Calculated properties

When ordered Al0.25In0.75P (P-43m, cubic) (+1% axial strain in the [110] direction) is calculated with PBEsol, the hole mass (harmonic mean over directions) is 0.227 m_e, the energy relative to the unstrained cell is 0.699 meV/atom and the uniaxial stress, positive in tension is 0.928 GPa.
We ran PBE on ScYAl2O6 (P-3m1, trigonal) (pressurized to 2.5 GPa) and found that its hole mass (harmonic mean over directions) is 1.190 m_e.
We ran WC on TlGa2P3 (I-4m2, tetragonal) (remark: doubtful: the gap is so narrow that the bands may be inverted) and found that its hole mass (harmonic mean over directions) is 0.055 m_e.
When α-quartz silica (P3221, trigonal) (+0.5% (0001) biaxial strain) is calculated with PBEsol (remark: doubtful), the hole mass (harmonic mean over directions) is 3.280 m_e.
We ran mBJ on PZT 50/50 (Pb2ZrTiO6) (P4/mmm, tetragonal) (pressurized to 3 GPa) and found that its hole mass (harmonic mean over directions) is 0.552 m_e.
When CdTiCl6 (R-3m) is calculated with PBE, the hole mass (harmonic mean over directions) is 3.495 m_e.
When a 2D form of molybdenum trisulfide (MoS3) is calculated with PBE (remark: doubtful: the cells may differ in a second way, such as a distortion that only some of them made, so their differences needn't come from the stated change), the hole mass (harmonic mean over directions) is 8.030 m_e.
When SiGe5N8 (Pm) (+2.4% biaxial strain in the (001) plane, other dimensions held) is calculated with PBEsol (remark: doubtful), the hole mass (harmonic mean over directions) is 1.421 m_e and the energy relative to the unstrained cell is 18.50 meV/atom.
We ran PBEsol on ordered Ge0.25Si0.75O2 (P2/m, monoclinic) (-1% (001) biaxial strain) and found that its hole mass (harmonic mean over directions) is 1.311 m_e.
We ran PBE+D3(BJ) on InAl3B4N8 (Pmm2, orthorhombic) (remark: doubtful) and found that its hole mass (harmonic mean over directions) is 0.810 m_e.
We ran rev-vdW-DF2 on ordered GeS0.25Se0.75 (Pm, monoclinic) (+3.6% (001) biaxial strain) and found that its hole mass (harmonic mean over directions) is 0.694 m_e, its energy relative to the unstrained cell is 15.08 meV/atom and its mean in-plane stress, positive in tension is 2.729 GPa.
We ran LDA on SnSSe (Cm) (+1% biaxial strain in the (001) plane) and found that its hole mass (harmonic mean over directions) is 0.430 m_e.
When cubic potassium zinc fluoride (-2% axial strain in the [001] direction) is calculated with PBE (remark: doubtful), the hole mass (harmonic mean over directions) is 1.096 m_e.
When CsRbFCl (P4mm, tetragonal) is calculated with PBE+D3(BJ) (remark: doubtful), the hole mass (harmonic mean over directions) is 4.394 m_e.
When ordered Hf0.25Ti0.75O2 (C2/m, monoclinic) (+1.2% shear deformation between [001] and [010]) is calculated with r2SCAN, the hole mass (harmonic mean over directions) is 2.333 m_e, the energy relative to the unstrained cell is 0.606 meV/atom and the shear stress is 1.478 GPa.
When β-Pb3P2O8 (R-3m, rhombohedral) (+2% (11-20) biaxial strain) is calculated with LDA (remark: doubtful), the hole mass (harmonic mean over directions) is 1.702 m_e.
When InGaAl2O6 (R3, rhombohedral) (+1.5% (0001) biaxial strain) is calculated with LDA, the hole mass (harmonic mean over directions) is 2.000 m_e.
We ran PBEsol on ScBi2FeO6 (R3, rhombohedral) (remark: not the ground state) and found that its hole mass (harmonic mean over directions) is 3.062 m_e, its shear modulus (Hill average) is 43.04 GPa, its Young's modulus (Hill average) is 114.3 GPa, its elastic constant C11 is 216.4 GPa, its elastic constant C12 is 123.6 GPa and its elastic constant C13 is 57.98 GPa.
We ran PBEsol on CaMg2PBi (P3m1) and found that its hole mass (harmonic mean over directions) is 0.203 m_e.
We ran PBEsol on Ga3P2As (P3m1, trigonal) and found that its hole mass (harmonic mean over directions) is 0.165 m_e.
When titanium dioxide (TiO2) (Fd-3m, cubic) (-1.2% (001) biaxial strain) is calculated with PBE+U (remark: doubtful), the hole mass (harmonic mean over directions) is 1.432 m_e. When unstrained TiO2 (anatase, I41/amd) is measured, the hole mass is 0.8 m_e (298 K).
We ran PBEsol on AgMgHBr2 (P2/m, monoclinic) (remark: doubtful) and found that its hole mass (harmonic mean over directions) is 0.856 m_e.
We ran LDA on beta-TaNO (P21/c) (+1.5% uniaxial strain along [100]) (remark: doubtful) and found that its hole mass (harmonic mean over directions) is 1.163 m_e.
When Lu2GaAlO6 (R3, rhombohedral) is calculated with PBE, the hole mass (harmonic mean over directions) is 1.877 m_e.
We ran PBEsol on cubic lead hafnate (Pm-3m, cubic) (pressurized to 6 GPa) (remark: doubtful) and found that its hole mass (harmonic mean over directions) is 0.458 m_e.
When Hf2ZrGeO8 (Cmmm, orthorhombic) is calculated with PBEsol, the hole mass (harmonic mean over directions) is 2.011 m_e.
We ran r2SCAN on Na2Zn2CSe (P4mm, tetragonal) (+3% axial strain in the [110] direction) (remark: doubtful) and found that its hole mass (harmonic mean over directions) is 0.813 m_e.
When Ti2Sn3O10 (P-421m, tetragonal) is calculated with PBEsol, the hole mass (harmonic mean over directions) is 2.395 m_e.
We ran PBEsol on CdZn2Te3 (P3m1, trigonal) and found that its hole mass (harmonic mean over directions) is 0.182 m_e.
We ran PBE on LiGaGe-type lithium zinc antimonide and found that its hole mass (harmonic mean over directions) is 0.159 m_e.
When rock-salt RbBr (Fm-3m) is calculated with GLLB-SC, the hole mass (harmonic mean over directions) is 1.875 m_e.
We ran PBE on magnesium silicon nitride (MgSiN2) (R3m, rhombohedral) (+3% biaxial strain parallel to (0001), zero out-of-plane strain) (remark: doubtful) and found that its hole mass (harmonic mean over directions) is 0.809 m_e.